Calculations on monolayer NbOI<sub>2</sub> in the NbOI<sub>2</sub>-type structure (at +2% strain along the metal-oxygen chain axis with the other axis held, uniform polarization reversal at fixed lattice) with GGA-PBEsol (remark: not checked against measurements) yield a switching barrier of 31.75 meV per 8-atom cell.
Calculations on a single layer of NbOI<sub>2</sub>-type NbOBr<sub>2</sub> (uniform polarization reversal at fixed lattice) with HSE06 on r2SCAN+rVV10 geometries (remark: not checked against measurements; not at this method's own saddle) yield a switching barrier of 35.95 meV per 8-atom cell.
Calculations on an NbOI2-type monolayer of NbOCl2 (at +4% biaxial strain, uniform polarization reversal at fixed lattice) with HSE06 on r2SCAN+rVV10 geometries (remark: not checked against measurements; not at this method's own saddle) yield a switching barrier of 239.52 meV per 8-atom cell.